Computed values

compound & system & method & remark & segregation energy from a substitutional site in bulk Rh (negative if bound) [eV] \\
\hline
fluorine at the Σ7 (321)[1̄11] symmetric tilt grain boundary in fcc rhodium & replacing rhodium 1.8 Å from the grain-boundary plane, one solute atom for every 0.81 nm² & r2SCAN meta-GGA & this method missed its lab check & -1.00 \\